Computed values

| Crystal | Symmetry | Theory | Formation energy [eV per atom] |
|---|---|---|---|
| monoclinic Al₃GaInO₈ | Cm | DFT-PBEsol | -2.38 |